Simulation summary

Crystal  Space group  Theory  Shear modulus μ [GPa]  Elastic modulus [GPa]  measured
InPt₄Y  Cmmm  DFT-r2SCAN  57  155  -
Mo₂O₅  P4/n  r2SCAN+U  32  73  -
Co₂O₈Zn₅  R3m  r2SCAN+U  37  103  -
Al₂MgO₄ spinel  -  DFT-r2SCAN  107  272  shear modulus 108 GPa (spinel, single crystal, 298 K, Hill average from single-crystal elastic constants), Young's modulus 237.9 GPa (spinel, ceramic, about 5% porosity)
Al₂La  Cmmm  DFT-r2SCAN  47  113  -
Ba4ZnScOsMoO12  Pmmn  r2SCAN+U+rVV10  83  211  -
SbO2  Pna21  DFT-r2SCAN  73  178  -
Ga₃Pd₄Y  R3  DFT-r2SCAN  33  92  -
MgMn₂Pd₂Ti₃  P4/mmm  r2SCAN+rVV10  62  163  -
CoPdZn₂  P4/mmm  DFT-r2SCAN  54  145  -
AlFeGa₄  I4/mcm  DFT-r2SCAN  51  129  -
thortveitite-type Cr₂O₇P₂  -  r2SCAN+U  46  118  -
CaCu3Al2Os2O12  Pn-3  r2SCAN+U  122  311  -
FeGe₄Ni₃  Pm  DFT-r2SCAN  64  165  -
BiSbSe₃  P2₁/m  r2SCAN+rVV10  15  38  -
F₁₅H₂NORb₄Ti₂  P1  DFT-r2SCAN  9  24  -